BSi2As [I-42d, no. 122], under biaxial strain of -0.75% in the (001) plane by r2SCAN meta-GGA (remark: without LO-TO splitting) → highest Γ-point phonon frequency 765 1/cm
Mg2LaHgP3 [P6_3/mmc, no. 194], [11-20] axis strained uniaxially by +2.4% by optPBE-vdW (remark: doubtful: differences from other cells or methods may come from unequal k-meshes, smearings or other settings; without LO-TO splitting) → highest Γ-point phonon frequency 382 1/cm
Ga2Sb2SeSTe4 [P2/m, no. 10] by rVV10 → bulk modulus B 35 GPa
HfTi2Zn [P4/mmm, no. 123] by HSE06 hybrid DFT (remark: doubtful) → average v_F 3.433 10⁵ m/s
ZrTiSi [P4/nmm, no. 129] by HSE06 hybrid DFT → theoretical E_gap 0.00 eV
Cs2Ga2BrCl5 [P1], +2% biaxial strain in the (001) plane by DFT (PBEsol) → d_max from Cs to its first coordination shell 3.950 Å, out-of-plane strain normal to (001) -0.666 %
HfTiSi [P4/nmm] by DFT (PBEsol) → density of states within about 0.2 eV of the Fermi energy 0.797 states/eV per atom, shear modulus (VRH average) 69.54 GPa, Hill Young's modulus E_H 180.3 GPa, free-carrier plasma energy averaged over all directions 3.856 eV, ab-plane unscreened plasma frequency 4.163 eV, intraband plasma energy for polarisation parallel to the c axis 3.151 eV
GeSi5 [C2/m] by r2SCAN meta-GGA → mean Ge-site bond distance (CN = 4) 2.396 Å